DFT results

formula; case; theory; remark; result
SiH2Br_ads → SiH2_ads + Br_ads on silicon-terminated tetragonal MoSi2(112); -; optB88-vdW//rev-vdW-DF2; not checked against measurements; ΔrE for separately adsorbed species -0.41 eV
dissociation of adsorbed AlH(CH3)2Br into Al(CH3)2Br* and H* on Al-terminated Al3Ti(110); -; rev-vdW-DF2; "this method puts whole depositions too far uphill; an adsorbate has partly split"; ΔrE for separately adsorbed species 0.11 eV
bare Si(100), with buckled dimers (p(2×2)); "etch step (*Si)2(*SiCl)SiCl → (*Si)2SiCl2 + *Si (Cl moving from its neighbour; once the site has reacted with 1 Cl2), 1.18 nm² cell"; RPBE//r2SCAN+rVV10; "not checked against measurements; the product is barely a minimum"; reaction energy 1.83 eV
Ti(CH3)Br3* → TiBr3* + CH3* on the Al-terminated γ-TiAl (110) surface; -; r2SCAN+rVV10//rev-vdW-DF2; "this method puts whole depositions too far uphill; the energy of spin polarization is rev-vdW-DF2's; the slab's lower magnetic state isn't used"; ΔrE for separately adsorbed species 0.45 eV
bare tungsten(110); "reaction Ta(NMe2)5 → Ta(NMe2)4* + NMe2* (Ta(NMe2)5 = pentakis(dimethylamido)tantalum) at a full inhibitor layer of (dimethylamino)trimethylsilane (bound by SiMe3(NMe2) → SiC5H14N* + ½ H2; 2.0 per nm²), 1.48 nm² cell"; optB88-vdW//r2SCAN+rVV10; "not checked against measurements; a product has no bond to the surface, and might desorb; the inhibitors move aside, over an unknown barrier"; ΔEr for forming the adsorbed products from the non-interacting reactants 0.36 eV
reaction MoH2Cp2* + H* → MoH2(Cp)* + CpH* on Mo(321); -; optB88-vdW//rev-vdW-DF2; this method puts whole depositions too far uphill; ΔrE for separately adsorbed species -0.46 eV
surface reaction Co(CH2CHCH2)(CO)2_ads → Co(CO)2_ads + CH2CHCH2_ads at the Co/Si-terminated (100) surface of CoSi; -; r2SCAN+rVV10//rev-vdW-DF2; "this method puts whole depositions too far uphill; the slab's lower magnetic state isn't used"; ΔrE for separately adsorbed species -0.34 eV
reaction SiCl3I(a) → SiCl2I(a) + Cl(a) on δ-Ni2Si(100), Ni termination, b < a < c axis convention; -; optB88-vdW//rev-vdW-DF2; "not checked against measurements; a bond is so stretched that an adsorbate may be little more than its pieces"; ΔrE for separately adsorbed species -1.39 eV
the reaction AlH(CH3)2* + ScI3* → AlH(CH3)2I* + ScI2* on Al/Sc-terminated Al3Sc(111); -; r2SCAN+rVV10//rev-vdW-DF2; this method puts whole depositions too far uphill; ΔrE for separately adsorbed species 1.01 eV
reaction Ir(EtCp)* → Ir* + (EtCp)* on Ir(211); -; RPBE//rev-vdW-DF2; this method puts whole depositions too far uphill; ΔrE for separately adsorbed species 0.04 eV
the reaction Al(N(CH3)2)(Me-amd)* → Al(Me-amd)* + N(CH3)2* on Al-terminated θ-CuAl2(001); Me-amd: N,N'-dimethylacetamidinate; RPBE//rev-vdW-DF2; this method puts whole depositions too far uphill; ΔrE for separately adsorbed species 0.10 eV
amorphous Al2O3 with 7.2 OH/nm²; reaction OH* + benzotriazole → C6H4N3* + H2O, 1.11 nm² cell; ωB97M-V//r2SCAN+rVV10; "not checked against measurements; one patch of a glass that a learned potential made; other bonds change too; the slab has a lower form"; "ΔEr for forming the adsorbed products from the non-interacting reactants -1.12 eV; reaction energy between isolated reactants and isolated products -0.37 eV; byproduct desorption energy, E_des 0.75 eV"
amorphous HfO2 with 6.7 OH/nm²; "reaction [C4H9S]* + MoO2Cl2 → Cl* + [C4H9S]MoO2Cl at a full inhibitor layer of butanethiol (bound by BuSH + OH* → C4H9S* + H2O; 3.3 per nm²), less one molecule per cell,, 1.19 nm² cell"; r2SCAN+rVV10; "not checked against measurements; one patch of a glass that a learned potential made"; "ΔEr for forming the adsorbed products from the non-interacting reactants -0.98 eV; reaction energy between isolated reactants and isolated products 0.10 eV"
splitting of surface-bound SiH into adsorbed hydrogen and silicon atoms on Rh(111); -; r2SCAN+rVV10//rev-vdW-DF2; "not checked against measurements; the slab's lower magnetic state isn't used"; ΔrE for separately adsorbed species -0.17 eV
a-SiOₓ (x = 1.75, Si40O70 model); reaction Si-Si + HF → Si-F + H-Si of one molecule with one Si-Si bond, at one 2.38 Å bond picked as typical, with the attacked Si bonded to 3 O and 1 Si, and the leaving Si to 3 O and 1 Si at angles of 109°, 110° and 117° to the bond; rev-vdW-DF2 on r2SCAN+rVV10 geometries; "the same calculation in r2SCAN+rVV10 missed its lab check on reaction energies; the glass is a bond-switching model"; energy of reaction from the separated gas molecule and glass, negative when energetically favored -0.88 eV
conversion of adsorbed MoO(NH2)Cl2 to adsorbed MoO(HCl)(NH)Cl on Mo/N-terminated β-Mo2N(001); -; RPBE//rev-vdW-DF2; this method puts whole depositions too far uphill; ΔrE for separately adsorbed species 2.41 eV
reaction Ru(chd)(CO)3* → Ru(cyclo[CH2CHCHCHCHCH])(CO)3* + H* on Al-terminated RuAl(100); chd: 1,3-cyclohexadiene; rev-vdW-DF2; "this method puts whole depositions too far uphill; an adsorbed state has a lower form, perhaps behind a barrier"; ΔrE for separately adsorbed species -0.47 eV
reaction TaCp(CO)3* → TaCp(CO)2* + CO* on Al-terminated Al3Ta(110); -; optB88-vdW//rev-vdW-DF2; this method puts whole depositions too far uphill; ΔrE for separately adsorbed species -0.07 eV
glassy Zr2Al2O7; reaction Al-O + NH3 → Al-NH2 + H-O of one molecule with one Al-O bond, at one 1.83 Å bond picked for a low transition state, with the attacked Al bonded to 5 O, and the leaving O to 2 Al and 1 Zr at angles of 111° and 127° to the bond; r2SCAN on r2SCAN+rVV10 geometries; "the same calculation in r2SCAN+rVV10 missed its lab check on reaction energies; a learned potential made the glass; other bonds change too; the search is unsure in glasses with a metal; the attacked bond doesn't fully break"; energy of reaction from the separated gas molecule and glass, negative when energetically favored 0.79 eV
conversion of the ring species cyclo[CH2CH2CH2CHCH]* to cyclo[CH2CH2CHCHCH]* with release of H* onto Al/Rh-terminated RhAl(110); -; rev-vdW-DF2; not checked against measurements; ΔrE for separately adsorbed species 0.12 eV
reaction cyclo[CH(SiH2)CHCHCHCH]* → cyclo[CH(SiH)CHCHCHCH]* + H* on Si-terminated ZrSi2(021) (axes c < a < b); -; RPBE//rev-vdW-DF2; not checked against measurements; ΔrE for separately adsorbed species -0.30 eV
cyclo[C(CH2CH3)(SiH)CHCHCHCH]* → EtCp* + SiH* on Ni/Si-terminated NiSi(111); -; r2SCAN+rVV10//rev-vdW-DF2; "not checked against measurements; the surface itself rearranges"; ΔrE for separately adsorbed species -1.23 eV
elementary step CH3NC(CH2)NCH3* + * → CH3NC(CH2)NCH2* + H* on Ru(10-11); -; RPBE//rev-vdW-DF2; not checked against measurements; ΔrE for separately adsorbed species -0.12 eV
surface dissociation step CH3C(CH2)CH3* + * → CH3C(CH)CH3* + H* on Al/Co-terminated CoAl(110); -; rev-vdW-DF2; not checked against measurements; ΔrE for separately adsorbed species -0.18 eV